crystal & symmetry & theory & result \\
\hline
GaIn4P2As3 & R3m & PET-OMat-S (machine-learned potential) & elastic stiffness constant C44 25.67 GPa; ν (Hill average) 0.272; estimated Vickers hardness (empirical correlation) 4.369 GPa; aggregate compressional wave velocity VP 4.303 km s⁻¹; transverse elastic wave velocity in the polycrystal 2.410 km s⁻¹; Debye temperature derived from elastic moduli 265.6 K \\
wurtz-stannite Ag2HgGeS4 & - & mBEEF & strong-absorption onset (α = 10 μm⁻¹) 2.361 eV; reflectance (589 nm) 24.16 %; n(589 nm) 2.889; extinction coefficient κ (λ = 589 nm) 0.335; n(193 nm) 2.181; extinction coefficient κ (λ = 193 nm) 1.335 \\